Simulation summary

When Cu5PdP2As2 [Fmm2, orthorhombic] is calculated with r²SCAN+rVV10 (remark: doubtful: it includes the strain energy of another functional's geometry), the energy of mixing from Cu3PAs and Pd3PAs in the Pmm2 structure is 25.48 meV/atom.
When CuPd2PAs [Pmm2] is calculated with PET-OMAD-S (machine-learned potential), the energy of mixing from Cu3PAs and Pd3PAs in the Pmm2 structure is -0.268 meV/atom.